First-principles data

Within r2SCAN, the (100) face of calcium selenate (CaSeO₄) in Cmce (outermost layer O, subsurface CaSeO₂, from the bulk band edges) is found to have a VBM depth below vacuum of 8.2 eV.